Computed values

Pca2_1 HfO$_{2}$ (001) slab in vacuum (6 cation layers), polar along c, 1×2 in-plane supercell, 2 ion pairs adsorbed (OH⁻ on the positive side, H⁺ on the negative side), 2 substitutional neodymium on hafnium sites and 1 oxygen vacancy per 52 Å² supercell, dopants in the cation plane nearest the positive polar surface
functional: PBEsol on r2SCAN+rVV10 geometries
remark: not checked against measurements
solution energy (taking up hexagonal Nd2O3 and giving off monoclinic HfO2): -0.601 eV per Nd